* Mg₂Pb₅S₅Se₂ (Cm), Se(S) (q = 0) defect (site 4 of 5), 42-atom simulation cell, with respect to the elemental phases: r2SCAN meta-GGA E_f 0.13 eV
* RbFeS₂ (C2/c), (001) face, film 7.2 angstroms in thickness: DFT-LDA WF 4.67 eV
* Cs₄RuO₄ (I4/m), (001) face, film 11.8 angstroms in thickness: r2SCAN+D3(BJ)-ATM (remark: not the ground state) magnetic moment per atom 0.22 μB per atom
* BaAgBiTe₃ (P2₁/m), (010) face, film 6.8 angstroms in thickness: HISS EA 3.55 eV
* Sn₂HgBi₂ (P4/mbm): r2SCAN+SOC calculated E_gap 0.00 eV
* Ce₂Br₅ (P2₁/m): PET-OMat-S (machine-learned potential) (remark: doubtful: it relaxed to a cell whose proportions differ from the given one's by over 8%) enthalpy of formation -1.96 eV/atom
* Ga4BNP4 (Cm), (010) surface, 5.4 Å film: HSE03 calculated E_gap 0.94 eV
* DyAgPb (P6₃mc): r2SCAN meta-GGA density of states within about 0.2 eV of the Fermi energy 1.669 states/eV per atom, spin polarization P close to the Fermi level -90.94 %, maximum atom-resolved spin moment 4.671 Bohr magnetons
* Ca2Zn4Ga3Al (C222), Pb substituting for Ga (5-fold site), 1 in 9: HSE06 hybrid DFT substitutional energy 0.46 eV
* Hf3N (P6322), neutral Ne interstitial, 24-atom cell, Hf-rich: PET-OMat-S (machine-learned potential) E_f 1.73 eV
* MnCO₃ (manganese carbonate) (P2/c), Va(C) (q = 0) defect, 40 atoms per supercell: PBEsol+DMFT (remark: not the ground state) largest lasting magnetic moment of any d shell in the paramagnetic regime 4.874 Bohr magnetons, largest unscreened (instantaneous) d-shell local moment 4.887 Bohr magnetons
* TiAg₂Cu₃Al₄ (Cm), (010) face, film 6.2 angstroms in thickness: optPBE-vdW calculated E_gap 0.00 eV
* MnRh2Al (Fm-3m), (110) surface, 6.3 Å film: HISS WF 4.62 eV
* Hf₄SSe₆Te (P3m1): HSE06+D3(BJ) density of states within about 0.4 eV of the Fermi energy 0.103 states/eV per atom
* RbAlO₂ (rubidium aluminate) (I4̄2d), (110) face, film 7.9 angstroms in thickness: DFT (PBEsol) calculated E_g^dir 2.938 eV
* Mg3Hf2TaN6 (C2/m), (100) surface, 19.9 Å film: DFT (PBEsol) surface energy σ 1.33 J/m²